TiS2 (P-3m1) | LDA | D(E) averaged from about 0.2 eV below to about 0.2 eV above E_F: 0.208 states/eV per atom | ⟨v_F⟩: 3.554 10⁵ m/s
orthorhombic CuGaO2 (Cmmm), relaxed from Cmmm structure 1 | PBEsol | formation energy per atom: -1.13 eV atom⁻¹
tetragonal Sr2TiCrO6 (P4/mmm) | PBE+U | volume: 11.9 Å³/atom
TaO2F (P4/mmm), -0.75% uniaxial strain along [110] | PET-OMAD-S (machine-learned potential) | volume: 15.1 Å³/atom
rhombohedral Zn2HfGeO6 (R3), external pressure of 4 GPa | r2SCAN | electron effective mass: 0.33 m_e
Cs2NaSbCl6 double perovskite | LDA | volume: 28.5 Å³/atom
Cu2CdWO4 (I4mm), at 8 GPa | BLYP | volume: 12.9 Å³/atom
orthorhombic Hf3ZrO8 (Pmm2) | HSE06@PBE | calculated energy gap: 6.36 eV
monoclinic Zn4SnSiO8 (C2/m) | PBEsol | crystallographic density D_x: 5.927 g cm⁻³ | mean nearest-neighbour distance: 1.902 Å | lattice parameter a: 10.38 Å | unit-cell edge length b: 5.868 Å | unit-cell edge length c: 5.994 Å | conventional-cell β: 124.6 degrees
orthorhombic Cd3Se2Te (Cmc2_1), biaxially strained by +1% in the (010) plane | SevenNet-l3i5+D3(BJ) (machine-learned potential) | volume: 31.0 Å³/atom
orthorhombic Hf2SnGeO8 (Immm), under uniaxial strain of +2.4% in the [100] direction | PBEsol | d_max from Hf to its first coordination shell: 2.082 Å | average transverse strain: -0.783 %
TaReB4 (P-6m2) | LDA | crystallographic density D_x: 12.54 g cm⁻³ | mean nearest-neighbour distance: 1.916 Å | lattice parameter a: 2.992 Å | unit-cell edge length c: 14.02 Å | ⟨d_NN⟩ (Ta site, 10-fold coordination): 2.371 Å
trigonal Mg5ZnO6 (P31m), external pressure of 20 GPa | HSE06@PBE | calculated energy gap: 4.55 eV
HfZrGe2O8 (Pmm2) | PBE+D3(BJ) | electron effective mass: 0.27 m_e
trigonal GeSi3C3Sn (P3m1) | PET-OMAD-S (machine-learned potential) | shear modulus (VRH average): 66.62 GPa | VRH Young's modulus: 172.2 GPa | elastic constant C11: 223.5 GPa | elastic constant C12: 84.49 GPa | elastic constant C13: 85.24 GPa | elastic constant C33: 299.6 GPa
orthorhombic CaSrSn2O6 (Pmm2) | PBE | formation energy per atom: -2.11 eV atom⁻¹